First-principles data

Formula  Symmetry  Case  Method  Remark  Result
NS4Zr3  R-3m, rhombohedral  -  DFT-r2SCAN  -  magnetic moment 0.0 μB per atom
As31EuIn31S  R3m, rhombohedral  -  DFT-HSE06  -  calculated bandgap 0.4 eV
Nb13O33  C2, monoclinic  (110)-oriented surface, slab: large  DFT-r2SCAN  -  meta-GGA (r2SCAN) adsorption energy for *F 0.69 eV
Ir4Li3Te12Zr2  P2/m, monoclinic  -  a learned potential, at 300 K with vibrations, on a structure that the potential relaxed and DFT didn't  -  vibrationally corrected equilibrium volume at room temperature (machine learning interatomic potential) 24.41 Å3/atom
KBaScMoO6  P63mc  (21-30) surface  DFT-r2SCAN  -  surface energy σ 0.6 J/m2
GeLa3N  Pm-3m, cubic  -  DFT-r2SCAN  -  ΔH_f -1.0 eV atom⁻¹
Mg2Na3NbO6  C2/m, monoclinic  -  G0W0 with spin-orbit coupling  -  calculated bandgap 6.4 eV
Hf9N8Te8  Pm  -  DFT-r2SCAN  -  modulus of rigidity 31 GPa; Young's modulus E 81 GPa
Ruddlesden–Popper Ba3O7Sn2  -  -  r²SCAN+rVV10  -  bulk modulus B 131 GPa
As2CsLi2Nd  P-3m1, trigonal  -  vdW-DF-cx  4f moments left out  magnetic moment 0.0 μB per atom
Ba2HfS5  P2, monoclinic  -  r²SCAN+rVV10  -  crystal density 4.73 g/cm³; decomposition energy (negative if stable) 64 meV per atom; atomization energy per atom 5.25 eV atom⁻¹
F6MgRb4  R-3c, rhombohedral  -  r²SCAN+rVV10  -  volume per atom 18 Å3/atom
Ga2O5Si  Pnma, orthorhombic  -  DFT-r2SCAN  -  calculated bandgap 4.2 eV
lithium hafnium chloride  R-3, rhombohedral  -  r²SCAN+D4  -  bulk modulus B 16 GPa
GaSnTa  P4/nmm, tetragonal  -  DFT-r2SCAN  -  magnetic moment 0.0 μB per atom
Mo2NNbZn  P4/nmm, tetragonal  -  DFT-PBEsol  -  volume per atom 13 Å3/atom